[r2SCAN] CaRu2O6 (Pnma): mean Bader basin volume (Ca) = 11.3 Å³, mean Bader basin volume (Ru) = 9.9 Å³, mean Bader basin volume (O) = 12.2 Å³
[r2SCAN] Mg15Hf (P-6m2): mean Bader charge (Mg) = 0.44 e, mean Bader charge (Hf) = -6.65 e
[r2SCAN+rVV10] BaSn₂Bi (Cmcm, orthorhombic): unscreened plasma energy of free electrons = 3.48 eV, least unscreened plasma energy over polarisations = 2.43 eV, lowest plasmon = 11.08 eV, sunlight absorbed by an opaque piece = 44 %, daylight through a 10 nm film = 21 %, width of hyperbolic range = 0.00 eV
[r2SCAN+U+rVV10] Tl₂WI₂Cl₄ (C2/m, monoclinic): nearest neighbours (W–Cl) = 2.38 Å, nearest neighbours (W–I) = 2.80 Å, nearest neighbours (Tl–Cl) = 3.40 Å